Simulation summary

According to r²SCAN, Sr3Mg2 (P4/mbm) has an average DOS within approximately ±0.4 eV of the Fermi level of 0.963 states/eV per atom.